| Compound | Symmetry | System | Method | First-shell Lu bond distance (max.) [angstrom] | Strain perpendicular to the (001) plane [%] |
|---|---|---|---|---|---|
| Lu₂Mo₂C₃ | C2/m, #12 | (001) in-plane biaxial strain of +1.5% | DFT (r2SCAN) | 2.565 | -0.980 |